Computed values

| Crystal | Space group | Functional | n_o(589 nm) | Refractive index n in the crystallographic c direction at λ = 589 nm |
|---|---|---|---|---|
| RbScTe₂ | P6₃/mmc, #194 | r²SCAN+rVV10 shifted to the HSE06 gap | 3.30 | 2.74 |
| Cs₂KPo₄Ta | I4̄2m, #121 | r²SCAN shifted to the HSE06 gap with spin–orbit coupling | 2.86 | 2.94 |